DFT results

crystal; space group; system; measured; functional; remark; result
Ta₂Nb₄C₃; No. 8; -; -; DFT (LDA); -; cell volume per atom 13.5 Å³ per atom
Ni₂ZnSi; No. 225; using the Ni₂ZnGe cell parameters; -; DFT-PBEsol; -; "C44 65.41 GPa; maximum site-projected spin moment 0.000 μ_B; Voigt-Reuss-Hill Poisson ratio ν_VRH 0.383; polycrystalline P-wave velocity 5.214 km s⁻¹; transverse sound velocity v_t of the polycrystalline aggregate 2.267 km s⁻¹; Debye temperature (elastic) 335.6 K"
C; -; isolated sheet, -0.5% in-plane uniaxial strain perpendicular to the shortest lattice vector; -; DFT (LDA); -; E_vac − E_F 4.48 eV
Ag₂PdSn; No. 6; (100) plane strained biaxially by -1%; -; DFT-PBEsol; -; cell volume per atom 17.3 Å³ per atom
Rb₂Zn₃GeAs₄; No. 21; -; -; PET-OMat-S (machine-learned potential); -; formation energy per atom -0.32 eV atom⁻¹
BN; No. 216; uniaxially strained by +3% along [111], zero transverse strain; -; DFT-r2SCAN; -; "strain energy E_s 15.28 meV/atom; applied uniaxial stress (σ > 0 for tension) 27.23 GPa"
ordered In₀.₆Ga₀.₄N; No. 166; -; -; MACE-MPA-0 (machine-learned potential); -; bulk modulus K 180 GPa
NbS₂; No. 164; at 8 GPa; -; DFT-PBEsol; doubtful: it includes the strain energy of another functional's geometry; enthalpy relative to the trigonal prismatic 2H phase -1.81 meV/atom
Si; No. 221; R3̄m starting geometry; Si (Fd-3m): density 2.33 g/cm³ (bulk); rev-vdW-DF2; -; "density 2.846 g/cm3; mean NN distance 2.540 Å; cell length a 2.540 Å; shortest Si–X distance (X any atom) 2.540 Å"
PbFI; -; sheet, -1.5% biaxial strain in its plane; -; vdW-DF-cx; -; calculated energy band gap 2.28 eV
ZrTa2W2Cr; C2/m; -; -; DFT-PBEsol; -; cell volume per atom 16.9 Å³ per atom
RbCu₄S₃; No. 123; -; -; DFT-PBE; -; cell volume per atom 18.6 Å³ per atom
CdHg₅S₃Te₃; No. 156; -; -; Stillinger-Weber (force field); -; "modulus of rigidity (Hill average) 17.55 GPa; Hill-averaged Young's modulus 47.25 GPa; C11 72.72 GPa; C12 40.17 GPa; C13 37.80 GPa; C33 83.53 GPa"
cubic TiH₂; -; -; a = 4.475 Å (cubic, 300 K), density 3.752 g/cm³ (fcc); DFT-PBE; -; "cell length a 4.420 Å; density 3.836 g/cm3; mean NN distance 1.914 Å"
Sr₂RuFeO₆; No. 123; +0.75% uniaxial strain parallel to [110]; -; revPBE+U; doubtful: the cell isn't fully relaxed; cell volume per atom 12.8 Å³ per atom
MgAl₂SnO₆; No. 155; -; -; DFT (LDA); -; direction-averaged hole mass m_h (harmonic mean) 0.683 m_e
Si₂N₂O; No. 36; (010) plane strained biaxially by -1.5%; -; PBE+D3(BJ); doubtful; direction-averaged hole mass m_h (harmonic mean) 2.198 m_e
NbTaN2; P-6m2; P-6m2 order with 25% unlike pairs; -; LAK; -; cell volume per atom 11.2 Å³ per atom
AgCu₂Ge; No. 216; at 6 GPa; -; DFT-r2SCAN; -; cell volume per atom 13.6 Å³ per atom
SnC₃O₈; No. 65; -; -; LAK; doubtful: the gap is so narrow that the bands may be crossed or inverted; calculated energy band gap 0.12 eV
Sb₂Se₂Te; -; isolated sheet, ε_yy = +2.25%, other strain components zero, y in-plane and ⊥ shortest lattice vector; -; HSE06@PBE; -; calculated energy band gap 1.09 eV
Na₂Hf₃Cl₈; No. 160; -; -; DFT-PBEsol; -; calculated energy band gap 0.30 eV
InGaMgO₄; No. 160; +1% uniaxial strain parallel to [0001]; -; PET-MAD-S 1.6 (machine-learned potential); -; cell volume per atom 11.6 Å³ per atom
ordered In₁.₅Al₀.₅O₃; No. 146; ordered, space group R3, 50% unlike pairs; -; DFT-PBE; -; "cell length a 5.392 Å; unit-cell parameter c 14.26 Å; density 6.485 g/cm3; mean NN distance 2.017 Å"